Simulation summary

crystal; system; method; remark; lattice thermal conductivity at 300 K for a defect concentration of 1 × 10¹⁷ cm⁻³ [W/(m·K)]; κ_L at 300 K with 1 × 10¹⁸ defects/cm³ [W/(m·K)]; phononic thermal conductivity at 300 K with 1 × 10¹⁹ defects per cubic centimetre [W/(m·K)]; κ_latt(300 K) at a defect concentration of 1×10²⁰ cm⁻³ [W/(m·K)]
4H-SiC; Feᵢ center, 4H polytype, neutral, 2 unpaired electrons, averaged over directions; r2SCAN + T-matrix and Boltzmann transport; "this method missed its lab check; leaves out scattering by the defect's spin or reorientation; rough, as an atom is too loosely held to be harmonic"; 425; 401; 299; 147